When a Ti atom (bonded to 1 O at 1.95 Å and 5 N at 2.01 to 2.33 Å; 2.4 Å from the defect's centre; in the electrode's outer plane) at an O vacancy (2.1 Å into the monoclinic HfO2(010) from the electrode's outer plane) in a stack of O-enriched TiN(001)/monoclinic HfO2(010)/TiN(001) heterostructure (O excess of 7.5 nm⁻²) is calculated with r²SCAN (remark: one small model of the interface; includes a wider rearrangement of the stack), the Bader charge of Ti (ground state) is 2.06 e.

When one Ti atom on free-standing monolayer h-BN with a single B vacancy whose 3 rim atoms are replaced by O (where it lands) is calculated with r2SCAN+rVV10, the Bader charge of Ti is 1.27 e, the Hirshfeld moment of Ti is 1.56 μB, the net spin moment is 2 μB, the shortest Ti-O distance is 1.83 Å and the shortest Ti-B distance is 2.19 Å.

We ran r2SCAN on r2SCAN+rVV10 geometries on a Ti atom (bonded to 4 O, and to O of the surface) of intact adsorbed Ti(OMe)4 on non-crystalline Al2O3 carrying 7.2 OH per nm² of surface (at a coverage of 0.90/nm²) (remark: one small patch, and a learned potential made the glass; the surface is metastable, as it has a lower form) and found that its Bader charge of Ti (ground state) is 2.24 e.

When substitutional Ti on the W site in amorphous W2N (sample mean, one value per site) is calculated with r²SCAN (remark: a learned potential made the glass), the Bader charge of Ti is 1.29 e, the Bader volume of Ti is 9.8 Å³, the magnetic moment of Ti is 0.0 μB and the distance from Ti to its nearest atom is 2.35 Å.

When a surface Ti atom (bonded to 2 H and 8 Si, and to Si of the adsorbate; 0.1 Å above the adsorbate-free surface's top heavy atom) beside reacted trisilylamine (split into H8NSi3 (on Si and Ti) and H (on Si and Ti)) on clean C54 TiSi2(001) surface (at a coverage of 0.64/nm²) is calculated with r2SCAN on r2SCAN+rVV10 geometries (remark: the thin slab distorts; the surface is metastable, as it has a lower form; other products may be lower), the Bader charge of Ti (ground state) is 1.30 e and the Bader charge of Ti (with the core hole, counting its charge) is 0.90 e.

When a Ti atom (in C4H12N2Ti; bonded to 2 N, and to 4 Ru of the surface) of the adsorbed product of the step Ti(NMe2)3* → Ti(NMe2)2* + NMe2* (earlier: Ti(NMe2)4 dissociates at its bond to NMe2) on clean (0001) surface of ruthenium (at a coverage of 0.99/nm²) is calculated with r2SCAN on r2SCAN+rVV10 geometries (remark: the product may have lower forms), the Bader charge of Ti (ground state) is 1.58 e, the Bader charge of Ti (with the core hole, counting its charge) is 1.21 e and the adsorbate's gain of Bader electrons with the core hole (which overstates the charge transfer) is 1.22.

When vacancy-assisted Ti migration in tungsten (Im-3m, #229) (substituting for W, as a complex with a vacant W site) is calculated with r²SCAN, the Bader charge of Ti (at the transition state) is 1.29 e, the magnetic moment of Ti (at the transition state) is 0.0 μB, the relaxation volume (at the transition state) is -4.3 Å³ and the shortest Ti-W distance (at the transition state) is 2.72 Å.

When a surface Ti atom (bonded to 5 N, and to O of the adsorbate; 0.1 Å above the adsorbate-free surface's top heavy atom; one of 2 alike) beside intact adsorbed O3 on bare TiN(100) (coverage 0.86 per nm²) is calculated with r2SCAN on r2SCAN+rVV10 geometries (remark: at best metastable, as a reacted form is lower), the Bader charge of Ti (ground state) is 1.98 e and the Bader charge of Ti (with the core hole, counting its charge) is 1.61 e.